Compound	Symmetry	Method	Remark	Result
VRh5	Cmmm	DFT-r2SCAN	metallic, and in good metals electrons carry most of the heat	K/G 1.76; P-wave velocity V_P 6.48 km s⁻¹; S-wave velocity V_S 3.68 km s⁻¹; mean sound velocity v_m 4.10 km s⁻¹; θ_Debye 512 K; κ_L,min 1.4 W/m-K
EuZn2Sn2	P4/nmm	DFT-r2SCAN	-	density 7.30 g/cm3